formula  space group  system  method  remark  result
W on a Ni site at the Σ5 (210)[001] symmetric tilt grain boundary of CaF2-type NiSi2  -  area per solute atom of 1.30 nm²  DFT (r2SCAN)  not checked against measurements; the cut leaves faces that lie above the crystal's plain ones  Rice-Wang strengthening energy per solute atom (positive = strengthening, negative = embrittling), solute left at its as-cleaved site 1.30 eV; W_sep(segregated) − W_sep(clean), as-cleaved solute position 0.16 J m⁻²; E_seg^FS (substitutional in bulk NiSi2 → as-cleaved surface site, negative = bound) -0.42 eV
the gas-phase dissociation TiH(iPr)3 → Ti(iPr)3 + H  -  -  r²SCAN-D4//ωB97X-D3(BJ)  not checked against measurements  dissociation energy at 0 K 2.89 eV
otherwise bare Ge(001)-(2×1)  -  reaction PHC(CH3)3* → PC(CH3)3* + H* (decomposition of an adsorbed fragment; the group's H moves to a surface Ge atom that is three or more bonds from its site, and its P atom bonds to a surface Ge atom that is two bonds from its site) at the two atoms of one dimer (Ge-PHC(CH3)3 and Ge-H), 2.56 nm² slab cell  r²SCAN+rVV10  not checked against measurements  E_rxn 0.21 eV; energy of reaction to the product, lowest-energy site found 0.08 eV
rocksalt magnesia  -  pair made of a vacant O site and a B dopant on a Mg site, charge 0, Cs symmetry, atom: the defect's B, with 2 O and 3 Mg as neighbours  DFT (r2SCAN)  -  maximum eigenvalue of the atom's 3×3 on-site Hessian block (all other atoms frozen) 16.1 eV/Å²; middle eigenvalue of the on-site force-constant matrix with all other atoms held fixed 14.3 eV/Å²; on-site force constant along the softest direction (all other atoms fixed) 8.56 eV/Å²
hexagonal gallium(III) nitride  -  pair made of a Sc dopant on a Ga site and an As dopant on a N site, charge +2, spin 1, about Cs symmetry, nucleus: Ga with 3 N at 1.89 to 1.91 Å and 1 As at 2.41 Å, 2.41 Å from the atom with the most spin, mean of 2 alike  hybrid DFT (HSE06)  the isotropic part lacks core polarization  smallest-magnitude principal value of the ⁶⁹Ga hyperfine tensor -51.2 MHz; ⁶⁹Ga principal hyperfine coupling constant (second largest in magnitude) -95.0 MHz; ⁶⁹Ga principal hyperfine coupling constant (largest in magnitude) -95.8 MHz
amorphous In-Ga-O with In:Ga = 1:5  -  O atom (bonded to 1 In and 2 Ga; 2.54 Å from the defect) at interstitial H (charge -1; as a hydroxyl; nearest metals Ga at 2.5 Å, Ga at 2.5 Å, Ga at 2.6 Å, Ga at 2.6 Å and Ga at 3.0 Å)  HSE06 on r²SCAN geometries  such values missed their lab check; a learned potential made the glass; metals trap two of the electrons, and in HSE06 such forms are almost never as stable as charge +1; the sign means little, as η is near 1  ¹⁷O quadrupolar coupling constant C_Q 5.21 MHz
Mo  Im-3m  interstitial Cl at the ⟨100⟩ edge dislocation, Burgers vector ⟨100⟩, line along ⟨011⟩, glide plane (011), one defect per 8.9 Å of line  DFT-PBEsol  -  dNN(Cl) in the bulk 2.16 Å; Lowdin charge of Cl, bulk 0.50 e
amorphous In-Ga-O with In:Ga = 2:1  -  In atom (bonded to 6 O; to 5 O without the defect; 2.54 Å from the defect) at an O vacancy (charge +2; the missing O was bonded to 3 In; nearest metals In at 1.8 Å, In at 2.1 Å, In at 2.5 Å, In at 3.3 Å and Ga at 3.3 Å)  DFT (r2SCAN)  such values missed their lab check, which had only other elements; a learned potential made the glass; includes a lasting rearrangement of the glass  ¹¹⁵In quadrupole coupling C_Q (eQV_zz/h) 129 MHz; EFG asymmetry parameter η 0.36
amorphous In-Ga oxide (In:Ga = 1:1)  -  O atom (neighbours Ga at 1.94 Å (which has 3 O), In at 2.13 Å (5 O), In at 2.17 Å (6 O); 2.64 Å from the defect) at an O vacancy holding one H (charge -1; as H on metal; the missing O was bonded to 2 In and 2 Ga; nearest metals Ga at 1.9 Å, In at 2.1 Å, In at 2.2 Å, Ga at 2.3 Å and Ga at 3.6 Å)  HSE06 ΔSCF on r²SCAN geometries  not checked against measurements; a learned potential made the glass; metals trap two of the electrons, and in HSE06 such forms are almost never as stable as charge +1; without the cell's charged background, about 0.2 eV higher per unit of positive charge  O 1s binding energy relative to the average for oxygen in the defect-free film -1.19 eV
amorphous In-Zn-O with In:Zn = 1:2  -  O atom (bonded to 2 In and 2 Zn; 3.48 Å from the defect) at interstitial H (charge -1; as H on metal; nearest metals Zn at 1.7 Å, Zn at 2.0 Å, In at 2.0 Å, In at 2.8 Å and Zn at 3.3 Å)  LAK on r²SCAN geometries  such values missed their lab check; a learned potential made the glass; it may ionize in a larger cell; usually not the lowest form at this charge  ¹⁷O quadrupolar coupling constant C_Q 2.26 MHz
α-cristobalite SiO2(101) with 4.9 single silanols per nm²  -  band of the bend of OH bonded to B (mixed with the Si-O stretch of O bonded to B and Si; B-O stretch of O bonded to B and Si; the higher in wavenumber of 2 such; one mode per cell) at the reacting site before the step B-O-H* + HfCl4 → B-O-HfCl3* + HCl (earlier: BCl3 binds at O-H and loses Cl as HCl, then H2O replaces the grafted group's Cl with OH, releasing HCl (twice)), 1.6 nm² cell  rev-vdW-DF2  such values missed their lab check in r2SCAN+rVV10  harmonic vibrational frequency 1071 1/cm
the aqueous cleavage of the Si-As bond of Si(OH)3-AsH2 (a cluster model of arsenic-doped silicon) by HF2⁻  -  3 further explicit waters, etchant at 1 mol/L, associative path  ωB97M-V/SMD//B3LYP-D4  this method missed its lab check  Gibbs energy of the 2nd intermediate with respect to the infinitely separated reactants at 25 °C (bond ruptured, new group attached to the centre) 8.9 kJ/mol; Gibbs free energy of TS3 (H transfer) relative to the separated reactants at 25 °C 13.4 kJ/mol
H/Si(001)-(2×1) (fully covered apart from the reacting sites)  -  band of the symmetric Si-B stretch of BH2 bonded to two Si (one mode per cell) at the reacting site after the step B2H6(g) → BH3* + BH3(g) (at the two atoms of one dimer (bare Si and bare Si)), lateral cell size 2.4 nm²  rev-vdW-DF2  the product may have lower forms  harmonic vibrational frequency 577 1/cm
Ru2Al3  I4/mmm  Os migration by the vacancy mechanism, on Al's site, paired with a vacancy of Al, rich limits set by the pure elements or spontaneous vacancies, ignoring other compounds  PBEsol on r²SCAN geometries  the same calculation in r2SCAN missed its lab check; an upper bound; diffusion in real samples may be far faster  diffusion activation energy at the equilibrium vacancy concentration under Ru-rich conditions 2.41 eV; diffusion activation energy at the equilibrium vacancy concentration under Al-rich conditions 3.52 eV
aqueous conversion of [TaO(C5H7O2)2(OH)] (distorted octahedral, singlet, ligand bound by 4 carbonyl O) to [Ta(C5H7O2)2(OH)3] (capped octahedral, singlet, ligand bound by 4 carbonyl O)  -  balanced by liquid water; ligand, in any protonation state: acetylacetonate  LC-ωPBE-D3(BJ)/SMD//B3LYP-D4 with no outer waters  not checked against measurements  standard Gibbs free energy change at 25 °C 25.5 kJ/mol
a single Hf adatom on Nb(110)  -  -  r²SCAN+rVV10  this method missed its lab check on barriers  lowest hopping diffusion barrier 0.263 eV
amorphous Ga-Zn-O with Ga:Zn = 2:1  -  Ga atom (neighbours O at 1.83, 1.87 and 1.89 Å; nearest metal Zn at 2.75 Å; 1.82 Å from the defect) with the most spin in its sphere at an O vacancy (charge +1; the missing O was bonded to 2 Ga and 1 Zn; nearest metals Ga at 1.8 Å, Zn at 1.9 Å, Ga at 2.2 Å, Ga at 2.7 Å and Zn at 3.3 Å)  LAK on r²SCAN geometries  not checked against measurements; a learned potential made the glass; the isotropic part lacks core polarization; this form is never the stable one in HSE06  isotropic hyperfine parameter for ⁶⁹Ga 2276 MHz; ⁶⁹Ga principal hyperfine coupling (smallest in magnitude) 2193 MHz; intermediate-magnitude ⁶⁹Ga A-tensor principal component 2196 MHz; principal ⁶⁹Ga hyperfine coupling constant of largest magnitude 2437 MHz
fragmentation of the vapor-phase tetrahydrofuran complex SbCl3(C4H8O) on electron capture into Cl⁻ and SbCl2(C4H8O)  -  thf: tetrahydrofuran  B2GP-PLYP-D3(BJ)//ωB97X-D3(BJ)  not checked against measurements  0 K thermochemical threshold energy -0.10 eV
cubic hafnium mononitride (HfN)  Fm-3m  Fe_Hf at the (111) CTB with a cation twin plane  DFT (r2SCAN)  -  magnetic moment of Fe at the site nearest the fault plane 3.11 Bohr magnetons; magnetic moment of the iron atom at a site remote from the fault plane 3.03 Bohr magnetons
rutile (titania)  -  Mo dopant on a Ti site, charge 0, spin 1, about C2h symmetry, nucleus: Ti with 6 O at 1.89 to 2.00 Å, 2.97 Å from the atom with the most spin, mean of 2 alike  r²SCAN on HSE06 geometries  not checked against measurements  ⁴⁷Ti QCC 16.9 MHz
C  Fd-3m  N on C's site, net spin 1 μB at charge 0 and 0 μB at charge -1  hybrid DFT (HSE06)  such energies were too low in their lab check  vertical emission energy for radiative capture of an electron by the defect in charge state 0 0.37 eV; vertical defect-to-conduction-band transition energy, initial charge -1 1.01 eV; vertical luminescence energy for valence-band hole capture, initial defect charge -1 4.28 eV; vertical excitation energy from the VBM to the defect level, initial charge state 0 4.92 eV
gas-phase oxygen transfer Rh(MeCp) + N2O → RhO(MeCp) + N2  -  -  transition-state theory with Eckart tunneling on r²SCAN-D4//ωB97X-D3(BJ)  the same calculation in ωB97M-V missed its lab check on rates; needs a change of spin, so may be far slower; overstated, as the saddle lies below the reactants; a far lower saddle may exist  decadic logarithm of the infinite-pressure rate coefficient in cm³ s⁻¹ molecule⁻¹ for the triplet route at 100 °C -9.4; decadic logarithm of the infinite-pressure rate coefficient in cm³ s⁻¹ molecule⁻¹ for the triplet route at 200 °C -9.4; decadic logarithm of the infinite-pressure rate coefficient in cm³ s⁻¹ molecule⁻¹ for the triplet route at 300 °C -9.3; decadic logarithm of the infinite-pressure rate coefficient in cm³ s⁻¹ molecule⁻¹ for the triplet route at 400 °C -9.3
SiH2Cl2 adsorbed on Si-terminated tetragonal WSi2(112) precovered with 14.5 F per nm²  -  1.24 nm² cell  rev-vdW-DF2  the surface itself rearranges; the layer rearranges into a lower form than its reference; the layer has a lower arrangement that the search missed; may include a further rebuilding of the surface  longest Cl-Si bond length in the adsorbate 2.07 Å; silicon–hydrogen bond length in the adsorbate 1.48 Å
amorphous Ga-Zn oxide (Ga:Zn = 5:1)  -  O atom (bonded to 2 Ga and 1 Zn; 3.36 Å from the defect) at interstitial H (charge -1; as a hydroxyl; nearest metals Ga at 2.5 Å, Zn at 2.5 Å, Ga at 2.6 Å, Ga at 2.7 Å and Ga at 2.9 Å)  LAK on r²SCAN geometries  such values missed their lab check; a learned potential made the glass; metals trap two of the electrons  ¹⁷O quadrupolar coupling constant C_Q 4.34 MHz